{"compound": "Hf5Si4", "space_group": "No. 92", "system": "Sb dopant on a Si site (Sb_Si) (site 1 of 2), 1 in 16", "method": "optB88-vdW", "remark": "doubtful: it includes the strain energy of another functional's geometry", "substitution energy [eV]": 1.43}
{"compound": "Sc3GaO", "space_group": "No. 221", "system": "F dopant on an O site (F_O), 1 in 7", "method": "HSE", "substitution energy [eV]": 2.76}